Simulation summary

When Ge2LuO8Ta (space group I-4, No. 82) (in the ScGe2TaO8 lattice) is calculated with B3LYP, the calculated band gap is 5.53 eV.

We ran MS0 on F6ScZr (space group Fm-3m, No. 225) and found that its enthalpy of formation is -3.70 eV/atom.

We ran MACE-MPA-0 (machine-learned potential) on ordered CoPt4Zn0.5Cd0.5 (space group I4/mmm, No. 139) (under 5 GPa) (remark: without LO-TO splitting) and found that its highest phonon wavenumber at q = 0 (without LO–TO splitting) is 220 cm⁻¹.

When FeGa2Si (space group P63/mmc, No. 194) ((0001) biaxial strain, ε_∥ = -3.6%, ε_⊥ = 0) is calculated with DFT (r2SCAN) (remark: without LO-TO splitting), the highest phonon wavenumber at q = 0 (without LO–TO splitting) is 463 cm⁻¹.

We ran PBEsol+D3(BJ) on MgCdZnSe3 (space group P3m1) and found that its hole effective mass (harmonic mean over directions) is 0.293 mₑ.

When NbRhCu4 (space group F-43m) (at 3 GPa) is calculated with HSE12, the volume per atom is 12.5 Å³/atom.

When ordered Mg0.5Zn0.5S0.75Te0.25 (space group Amm2, No. 38) is calculated with optB86b-vdW, the calculated band gap is 1.04 eV.

We ran MACE-MPA-0 (machine-learned potential) on LaPtSb (space group I41md, No. 109) and found that its volume per atom is 26.3 Å³/atom.

When Cd2Fe3Si (space group R-3m, No. 166) (+2.4% (0001) biaxial strain) is calculated with WC, the total magnetic moment per atom is 1.05 μ_B/atom.

When L12 Rh3V (ε_[111] = -1.5%, uniaxial) is calculated with DFT (r2SCAN), the electronic DOS in a window of about ±0.2 eV centered on the Fermi energy is 0.549 states/eV per atom, the Fermi-surface average of v_F is 5.156 10⁵ m/s, the energy relative to the unstrained structure is 4.931 meV atom⁻¹ and the uniaxial normal stress (compression negative) is -7.909 GPa.

We ran DFT (r2SCAN) on ordered Cs0.5Rb0.5KAuP (space group Pm, No. 6) and found that its enthalpy of formation is -0.58 eV/atom.

We ran hybrid DFT (HSE06) on Bi2CdHfO6 (space group R3, No. 146) and found that its calculated minimum direct band gap is 4.411 eV and its hole effective mass (harmonic mean over directions) is 1.881 mₑ.

In experiments on unstrained MgSe (zinc blende, F-43m), the band gap is 4.05 eV (300 K). When NiAs-type MgSe (-0.75% (0001) biaxial strain) is calculated with HSE12, the calculated minimum direct band gap is 3.857 eV, the energy relative to the unstrained structure is 1.196 meV atom⁻¹ and the direction-averaged in-plane stress σ_ip (positive for tension) is -1.234 GPa.

We ran N12-SX on SiTa5 (space group R-3m, No. 166) and found that its electronic DOS in a window of about ±0.2 eV centered on the Fermi energy is 0.499 states/eV per atom.

We ran DFT (PBEsol) on SiWZr (space group Fmmm, No. 69) (remark: without LO-TO splitting) and found that its highest phonon wavenumber at q = 0 (without LO–TO splitting) is 444 cm⁻¹.

When TiSi3C4 (space group P-4m2) is calculated with DFT (PBEsol), the hole effective mass (harmonic mean over directions) is 0.655 mₑ, the shear modulus (VRH average) is 94.49 GPa, the E_Hill is 245.7 GPa, the second-order elastic constant C11 is 430.3 GPa and the second-order elastic constant C12 is 43.21 GPa.